Calculated properties

Calculations on Mg6Pd5Sn in Immm with r²SCAN yield a minimum Mg–Pd interatomic distance of 2.69 angstrom and a minimum Mg–Sn interatomic distance of 2.90 angstrom.